compound	space group	method	γ [mJ/(mol K²)]
NaCaAu4	F-43m	PBEsol with the coupling to phonons	5.84
SrPt<sub>3</sub>As	P4mm, no. 99	PBEsol with the coupling to phonons	18.46
BaIn	Cmcm, no. 63	PBEsol with the coupling to phonons	1.81
AuSb3	R-3m	PBEsol with the coupling to phonons	8.50